An F atom (bonded to 2 Hf of the surface) of reacted NF3 (split into F2N (on N) and F (on Hf)) on aminated m-HfO2(001) with 3.8 bridging NH2/nm² and 3.8 bridging OH/nm² (adsorbed at a surface density of 0.95 × 10¹⁴ per cm²) was studied in PBEsol ΔSCF on r2SCAN+rVV10 geometries (remark: its lab check passed, but had no case like this; the surface is metastable, as it has a lower form; other products may be lower), where its core-level F 1s binding energy (from the vacuum level of the adsorbate-free surface, calibrated to one measured line) equals 689.23 eV.